Simulation summary

Calculations on TaNbC in P3m1 (+3% biaxial strain in the (11-20) plane) with r2SCAN (remark: doubtful: it includes the strain energy of another functional's geometry) yield a strain energy of 21.61 meV per atom.